Simulation summary

Compound; Theory; Remark; Thermodynamic threshold energy at 0 K [eV]
gas-phase dissociative electron attachment e⁻ + InMe2(NH2) → InMe(NH2) + CH3⁻; ωB97M-V//ωB97X-D3(BJ); not checked against measurements; 2.72
gas-phase dissociative electron attachment e⁻ + Si(iPr)F2 → SiF2⁻ + iPr; ωB97M-V//ωB97X-D3(BJ); not checked against measurements; 1.10
the gas-phase dissociative electron attachment e⁻ + ZrF4 → ZrF3⁻ + F; PBE0-D3(BJ)//ωB97X-D3(BJ); not checked against measurements; 5.68
gas-phase dissociative electron attachment e⁻ + MoMeF → MoMe⁻ + F; PBE0-D3(BJ)//ωB97X-D3(BJ); not checked against measurements; 4.68
gas-phase dissociative ionization e⁻ + SiHMe2Cl → SiHMeCl + CH3⁺ + 2 e⁻; r2SCAN-D4//ωB97X-D3(BJ); not checked against measurements; 13.76
gas-phase electron-impact dissociative ionization e + SiCl₂(OH) → SiCl₂⁺ + OH + 2e; PBE0-D3(BJ)//ωB97X-D3(BJ); not checked against measurements; 13.05
the gas-phase dissociative ionization e⁻ + Nb(SH)2 → Nb(SH) + SH⁺ + 2 e⁻; ωB97M-V//ωB97X-D3(BJ); not checked against measurements; 14.08
gas-phase dissociative electron attachment e⁻ + NiCp → Ni + Cp⁻; CCSD(T)//ωB97X-D3(BJ); not checked against measurements; 1.46
reaction InFBr(g) + e⁻ → InBr⁺(g) + F(g) + 2e⁻; CCSD(T)//ωB97X-D3(BJ); not checked against measurements; 11.98
the gas-phase dissociative electron attachment e⁻ + Sn(allyl)Me3 → SnMe3 + allyl⁻; B2GP-PLYP-D3(BJ)//ωB97X-D3(BJ); not checked against measurements; 1.90
gas-phase dissociative ionization e⁻ + GeCl3(OEt) → GeCl3⁺ + OEt + 2 e⁻; B2GP-PLYP-D3(BJ)//ωB97X-D3(BJ); "not checked against measurements; a structure keeps a stray imaginary mode"; 12.19
reaction Fe(CO)₃(N₂)(g) + e⁻ → Fe(CO)₃(g) + N₂⁺(g) + 2e⁻; B2GP-PLYP-D3(BJ)//ωB97X-D3(BJ); "not checked against measurements; spin-contaminated"; 15.92